methylated amorphous SiO2 (a model of SiOCH), with 2.8 Si-CH3 and 1.4 OH per nm², reaction O-H* + AsH3 → O-AsH2* + H2, 1.45 nm² cell, gas at 10 Pa | transition-state theory on optB88-vdW//r2SCAN+rVV10 (remark: not checked against measurements; one patch of a glass that a learned potential made; the slab may have a lower form) | log10 of the rate constant of desorption of the gaseous product in s⁻¹ (250 °C) 12.3